chlorine-terminated Si(001)-2×1 surface, reaction SiH3(g) + Cl* → SiH3Cl(g) (abstraction by a radical) at a surface Ge atom next to Ge, 2.36 nm² supercell; r²SCAN+rVV10 (remark: not checked against measurements); pre-reaction adsorption energy, negative when bound -0.15 eV; energy of the separated products relative to the separated reactants -1.01 eV; energy of the adsorbed products relative to the separated reactants, before desorption -1.26 eV; E_des of the gaseous product 0.25 eV
InGaZnO₄ [P2/m], gold dopant on a gallium site, no cation disorder, net spin moment per supercell 1 μB in charge state +1 and 0 μB in charge state 0; HSE06; ΔQ (+1/0) 2.52 amu^½ Å; max. atomic displacement, +1/0 0.19 Å